Computed values

HSE gives calcium magnesium orthosilicate olivine a computed smallest valence-to-conduction band separation at the same k-point of 6.53 eV.

HSE predicts that Y$_{2}$ZrO$_{5}$ (C2/m, monoclinic) has a computed smallest valence-to-conduction band separation at the same k-point of 5.20 eV.

HSE gives MgInF$_{5}$ (C2/c, monoclinic) a computed smallest valence-to-conduction band separation at the same k-point of 7.08 eV.

HSE predicts that indium monoselenide (InSe) (I4/mmm, tetragonal) has a computed smallest valence-to-conduction band separation at the same k-point of 1.38 eV. As measured, InSe (hexagonal layered) has a smallest direct gap of 1.4 eV.